MnO (100)/Rh₂S₃ (100) interface | r²SCAN+rVV10 with HSE06 band edges | valence-band offset (MnO minus Rh₂S₃) -0.642 eV | conduction-band offset (MnO minus Rh₂S₃) 1.22 eV
ZnSe (110)/Bi₂S₃ (100) interface | r²SCAN+rVV10 with HSE06 band edges | valence-band offset (ZnSe minus Bi₂S₃) 0.630 eV | conduction-band offset (ZnSe minus Bi₂S₃) 1.35 eV
cubic La (111) on Mo₅Si₃ (110) | r²SCAN+rVV10 | ideal work of separation (W_sep) 3.10 J m-2 | shortest interatomic distance across the interface 2.77 Å | CPD -1.51 eV
P63/mmc AuSn(0001) on Fm-3m Ag(111) | r²SCAN+rVV10 | ideal work of separation (W_sep) 1.43 J m-2 | shortest interatomic distance across the interface 2.63 Å | CPD -0.355 eV
AlₓGa₁₋ₓN (x = 0.625)/AlₓGa₁₋ₓN (x = 0.5) heterostructure grown on GaN(0001) | HSE06+SOC | conduction-band offset (Al₀.₅Ga₀.₅N minus Al₀.₆₂₅Ga₀.₃₇₅N) -0.170 eV | calculated energy gap of Al₀.₆₂₅Ga₀.₃₇₅N 4.31 eV | calculated energy gap of Al₀.₅Ga₀.₅N 4.12 eV
Fm-3m TiN(100) on R-3 ZnSnF6(11-20) | r²SCAN+rVV10 (remark: this method failed a lab check: work of separation) | ideal work of separation (W_sep) 2.02 J m-2
monolayer MoSSe (S side down) on Pd(100) | r²SCAN+rVV10 | Wad (unrelaxed) 1.67 J m-2 | monolayer–substrate separation 2.21 Å | contact work function 5.17 eV | ΔE_vac on adding the sheet -0.713 eV
Au (111)/SrAu₂O₄ (110) | r²SCAN+rVV10 with HSE06 band edges (remark: this method failed a lab check: a barrier's change between two metals on one substrate) | electron barrier height 1.82 eV | hole barrier height 1.31 eV
ScSb (100) on Si₃Ge (110) [diamond structure (100)] | r²SCAN+rVV10 | shortest interatomic distance across the interface 2.59 Å | potential step due to the interface dipole -0.368 eV
interface of SrSnO$_3$ with BiSc$_{0.75}$Al$_{0.25}$O$_3$ on AgNbO$_3$(001) | a dielectric-dependent hybrid+SOC | valence-band offset (SrSnO3 minus BiSc0.75Al0.25O3) -1.77 eV | calculated energy gap of SrSnO₃ 4.66 eV | calculated energy gap of BiSc0.75Al0.25O3 3.36 eV
Cu₂O (110)/Sc₂Te₃ (001) interface | r²SCAN+rVV10 with HSE06 band edges | valence-band offset (Cu₂O minus Sc₂Te₃) -0.769 eV | conduction-band offset (Cu₂O minus Sc₂Te₃) 0.854 eV
two-layer VGeTe₃ slab | r²SCAN+rVV10 | perpendicular interlayer spring constant per unit area (k⊥) 46.7 GPa/nm | interlayer shear stiffness 15.5 GPa/nm | van der Waals gap (nucleus to nucleus) 3.39 Å
WTe2 on MoSeS | r²SCAN+rVV10 with HSE06 band edges (remark: this method failed a lab check: barrier for holes) | valence-band offset (MoSeS minus WTe₂) -1.49 eV
Pb (111) on a CaO (001) substrate | r²SCAN+rVV10 with HSE06 band edges | electron barrier height 2.96 eV
Im-3m Na(100) on R-3m AgInO2(01-12) | r²SCAN+rVV10 (remark: this method failed a lab check: work of separation) | ideal work of separation (W_sep) 1.17 J m-2
Mn₅Ge₃ (0001) on RbErO₂ (0001) | r²SCAN+rVV10 (remark: this method failed a lab check: work of separation) | ideal work of separation (W_sep) 1.09 J m-2
Ta₂Se₃ (10-1) on Cu (100), lattice match 2 | r²SCAN+rVV10 | ideal work of separation (W_sep) 1.23 J m-2 | shortest interatomic distance across the interface 2.36 Å | CPD -0.0507 eV
a-HfO₂ with a BaHf metal gate | r²SCAN with HSE06 band edges (remark: a learned potential made the glass; doubtful) | hole barrier height 4.50 eV
Hf (0001) on KNO₃ (11-20) | r²SCAN+rVV10 | shortest interatomic distance across the interface 2.02 Å | potential step due to the interface dipole 1.51 eV
Rh (100)/RbLaO₂ (10-14) | r²SCAN+rVV10 with HSE06 band edges (remark: this method failed a lab check: a barrier's change between two metals on one substrate) | electron barrier height 2.27 eV | hole barrier height 2.47 eV
Fe12GaSi3 in R-3m, (11-20) surface | r2SCAN meta-GGA | specific surface energy 2.0 J m-2
AlP (110)/Si (110) interface, lattice match 2 | r²SCAN+rVV10 with HSE06 band edges | valence-band offset (AlP minus Si) -1.09 eV | conduction-band offset (AlP minus Si) 0.0586 eV; vs experimental value: the interface of AlP with Si: valence band offset 1.35 eV (Si's edge is the higher)
zinc-blende BN (110) on BaAu₂P₄ (001) | r²SCAN+rVV10 | shortest interatomic distance across the interface 1.82 Å
a-HfO₂ with a Ti₃Tl metal gate | r²SCAN with HSE06 band edges (remark: a learned potential made the glass; doubtful) | hole barrier height 4.19 eV